DFT results

When RbBrF2 (space group R-3m) is calculated with DFT-PBEsol, the frequency of the lowest Γ-point optical mode (negative values denote imaginary frequencies) is 64.68 cm⁻¹, the relative permittivity εr (electronic contribution, averaged over directions) is 2.173, the directionally averaged long-wavelength refractive index is 1.474 and the birefringence Δn (ne − no) is 0.199.
When ordered Mg0.25Cd0.75At2 (space group #121) is calculated with HSE06+D3, the atomic volume is 45.2 Å³ per atom.
We ran DFT-r2SCAN on H2HfSe (space group #160) (-2.25% biaxial strain in the (0001) plane) and found that its elastic strain energy is 12.02 meV atom⁻¹ and its avg. in-plane stress (+ = tension) is -7.462 GPa.
When As4Ga2In5P3 (space group #160) is calculated with DFT-PBEsol, the E_f is -0.20 eV/atom.